Calculated properties

Task: estimate the PBEsol at r2SCAN's lattice result for the calcium–nitrogen complex (CaHf–NO) in monoclinic HfO2 in P2_1/c (charge +2, at a 3-fold site of O, C1 symmetry, local vibrational mode: the highest of 2) (remark: its lab check passed, but had no case like this).
Answer: harmonic vibrational frequency 1050 cm⁻¹

Q: What does r2SCAN+rVV10 give for the band of the symmetric C-H stretch of CH2 bonded to two C (mixed with the symmetric C-H stretch of CH2 bonded to C and Si; one mode per cell) at the reacting site after the step Si-H* + Si(nPr)(OMe)3 → Si-Si(nPr)(OMe)2* + MeOH on H/Si(100)-(2×1) at 1 ML coverage (one H on each dimerized Si) (1.2 nm² cell) (remark: the product may have lower forms)?
A: The harmonic frequency is 2983 cm⁻¹, the anharmonic frequency (Morse estimate) is 2852 cm⁻¹ and the harmonic band position after H → D exchange is 2172 cm⁻¹.

Task: estimate the r2SCAN+rVV10 result for a gain peak (mostly the O-H stretch of weakly hydrogen-bonded OH bonded to Si; the higher in wavenumber of 2 such) in the infrared difference spectrum (after less before, reacting groups only, field normal to the surface, 20 cm-1 line width) of the step O-H* + HfCl4 → O-HfCl3* + HCl on amorphous SiO2 surface with 4.1 OH groups per nm² (1.5 nm² cell) (remark: such values missed their lab check in r2SCAN+rVV10; one small patch, and a learned potential made the glass; the product may have lower forms).
Answer: harmonic frequency 3747 cm⁻¹

Q: What does PBEsol at r2SCAN's lattice give for the fluorine–vacancy complex (FO–VHf) in zircon-type HfSiO4 (charge -3, Cs symmetry, local vibrational mode: the only one, mainly a stretch of Si-F, in a phonon gap) (remark: its lab check passed, but had no case like this)?
A: The harmonic vibrational frequency is 806 cm⁻¹.

Task: estimate the r2SCAN+rVV10 result for the band of the free N-H stretch of hydrogen-bonded NH2 bonded to Hf and Si (one mode per cell) at the reacting site after the step N-HfCl3* + NH3 → N-HfCl2(NH2)* + HCl (earlier: HfCl4 binds at N-H and loses Cl as HCl) on β-Si3N4(0001) with 6.0 NH2 and 6.0 NH per nm² (1.5 nm² cell) (remark: such values missed their lab check in r2SCAN+rVV10; the product may have lower forms).
Answer: harmonic frequency 3448 cm⁻¹ and harmonic band position after H → D exchange 2524 cm⁻¹

Q: What does RPBE give for B on Ge's site next to Sn on Ge's site in diamond-cubic Ge in Fd-3m (at the measured lattice, charge -1, C3v symmetry, local vibrational mode: the highest of 2, 2-fold degenerate)?
A: The harmonic frequency calculated in the 64-atom host supercell with one k-point is 582 cm⁻¹.

Task: estimate the r2SCAN+rVV10 result for the band of the O-H stretch of hydrogen-bonded OH bonded to two Al (the 3rd highest in wavenumber of 3 such; one mode per cell) at the reacting site after the step O-H* + SiMe3Cl → O-SiMe3* + HCl on OH-terminated α-Al2O3(0001) with 15.3 bridging OH nm⁻² (1.4 nm² cell) (remark: such values missed their lab check in r2SCAN+rVV10; the product may have lower forms).
Answer: harmonic frequency 3720 cm⁻¹ and harmonic band position after H → D exchange 2708 cm⁻¹

Q: What does ωB97X-D3(BJ) give for gaseous SbFBr2⁺ (doublet, cation of: dibromofluoroantimony)?
A: The harmonic wavenumber of normal mode 1 of 6 in order of increasing frequency is 125 cm⁻¹, the harmonic wavenumber of normal mode 2 of 6 in order of increasing frequency is 142 cm⁻¹, the harmonic wavenumber of normal mode 3 of 6 in order of increasing frequency is 171 cm⁻¹, the harmonic wavenumber of normal mode 4 of 6 in order of increasing frequency is 196 cm⁻¹, the harmonic wavenumber of normal mode 5 of 6 in order of increasing frequency is 284 cm⁻¹ and the harmonic wavenumber of normal mode 6 of 6 in order of increasing frequency is 696 cm⁻¹.